First-principles data

[RPBE-D3(0) on r2SCAN+rVV10 geometries] one O atom on free-standing monolayer 1H-MoS₂ lacking two S atoms, one from each face and as near each other as possible (remark: r2SCAN+rVV10 missed the one such barrier measured; bonds of the sheet break open; only between two bound sites, not for getting free; assumes that the spin changes freely; leaving the opening costs more; partly strain, at r2SCAN+rVV10's lattice constant): penetration barrier through the sheet from the landing site = 1.37 eV